Simulation summary

NaCu(SO<sub>4</sub>)F (space group No. 15)
functional: r2SCAN
cathode specific energy vs. Na metal: 652 Wh/kg